First-principles data

- bilayer MnPS3: r2SCAN+rVV10 k_n 52.6 GPa/nm, in-plane interlayer spring constant per unit area (k_∥) 11.8 GPa/nm, vertical distance between the layers' facing surface atoms 3.264 Å
- bilayer AgBiP2S6: r2SCAN+rVV10 k_n 58.8 GPa/nm, in-plane interlayer spring constant per unit area (k_∥) 17.5 GPa/nm, vertical distance between the layers' facing surface atoms 1.679 Å
- TaCoTe₄ (2L): r2SCAN+rVV10 k_n 55.2 GPa/nm, in-plane interlayer spring constant per unit area (k_∥) 19.4 GPa/nm, vertical distance between the layers' facing surface atoms 2.886 Å
- TaSe₂Br₂ (2L): r2SCAN+rVV10 k_n 43.0 GPa/nm, in-plane interlayer spring constant per unit area (k_∥) 10.0 GPa/nm, vertical distance between the layers' facing surface atoms 2.247 Å